Calculated properties

crystal & symmetry & method & result \\
\hline
ScBiGa4Al2N8 & Pm & DFT-HSE06 & mass density 5.852 g/cm^3; ⟨dNN⟩ 1.956 Å; cell parameter a 5.563 Å; b lattice parameter 6.583 Å; c-axis lattice parameter 5.735 Å; interaxial angle β in the conventional cell 109.2 ° \\
Yb2Pd5Pt & I4/mmm & DFT-r2SCAN & mass density 13.16 g/cm^3; ⟨dNN⟩ 2.876 Å; cell parameter a 5.790 Å; c-axis lattice parameter 8.077 Å; average distance between Pt and its 12 nearest neighbours 2.882 Å; average distance between Pd and its 12 nearest neighbours 2.882 Å \\